## a-InZnO (In:Zn = 2:1), In atom (bonded to 6 O and 1 H; to 6 O without the defect; 2.11 Å from the defect) at interstitial H (charge -1; as H on metal; nearest metals Zn at 1.7 Å, In at 2.1 Å, In at 2.2 Å, In at 3.0 Å and In at 3.0 Å)
r2SCAN meta-GGA results
remark: not checked against measurements; a learned potential made the glass; usually not the lowest form at this charge; without the cell's charged background, about 0.2 eV higher per unit of positive charge; with the core hole its sign may differ
In 1s BE shift (initial state only) vs. mean In BE of the defect-free film: 0.19 eV
ΔE_B(In 1s, initial state) with respect to the same site in the defect-free cell: 0.09 eV

## a-InGaO (In:Ga = 2:1), In atom (bonded to 6 O; 3.22 Å from the defect) at an O vacancy (charge 0; the missing O was bonded to 2 In and 1 Ga; nearest metals Ga at 1.7 Å, In at 1.9 Å, In at 2.4 Å, In at 3.0 Å and Ga at 3.1 Å)
r2SCAN meta-GGA results
remark: not checked against measurements; a learned potential made the glass; with the core hole its sign may differ
In 1s BE shift (initial state only) vs. mean In BE of the defect-free film: -0.12 eV
ΔE_B(In 1s, initial state) with respect to the same site in the defect-free cell: -0.12 eV